Calculated properties

Compound	Symmetry	System	Theory	Result
tetragonal Hf5Pt3	#115	under uniaxial strain of +2% in the [001] direction	r2SCAN	DOS within ~0.2 eV of EF 0.672 states/eV per atom; strain energy per atom 6.419 meV per atom; σ (uniaxial, tension positive) 5.229 GPa
cubic CoIn4	#221	-	HSE06	DOS within ~0.2 eV of EF 0.319 states/eV per atom